DFT results

Task: estimate the SevenNet-l3i5 (machine-learned potential) result for LiAgZnBr4 (space group I-4).
Answer: shear modulus (Hill average) 4.28 GPa, Young's modulus (Hill average) 11.43 GPa, elastic constant C11 15.60 GPa, elastic constant C12 12.46 GPa, elastic constant C13 8.57 GPa and elastic constant C33 15.07 GPa

Q: What does PBEsol give for BeZn2CdTe4 (space group Pm)?
A: The hole mass (harmonic mean over directions) is 0.235 m_e, the shear modulus (Hill average) is 23.38 GPa, the Young's modulus (Hill average) is 60.62 GPa, the Poisson's ratio (Hill average) is 0.296 and the longitudinal speed of sound in a polycrystal is 3.762 km/s.

Q: What does BLYP give for LiTiRhPb (space group F-43m) (on the lattice of LiZrRhPb)?
A: The lowest optical phonon at the zone centre (negative if imaginary) is 115.4 cm⁻¹ and the birefringence (extraordinary less ordinary index) is 0.000.

Task: estimate the r²SCAN result for BaRaPd2O6 (space group P3m1).
Answer: mean electron mass 1.46 electron masses